## cubic ordered CuI0.25Cl0.75 [P-43m]
SCAN results
remark: doubtful: it includes the strain energy of another functional's geometry
enthalpy of mixing ΔH_mix from the F-43m end members CuI and CuCl: 17.61 meV per atom

## Cu4I3Cl [P-43m]
GFN1-xTB (tight binding) results
enthalpy of mixing ΔH_mix from the F-43m end members CuI and CuCl: 17.68 meV per atom